Calculated properties

SmMn7O12 (No. 204) | r2SCAN | bulk modulus K: 213 GPa
YPt5Ga2 (I4/mmm) | r2SCAN | bulk modulus K: 190 GPa
LaMn2Si2 (No. 139) | r2SCAN | bulk modulus K: 87 GPa
MgAl2GeN4 (No. 121) | r2SCAN | bulk modulus K: 189 GPa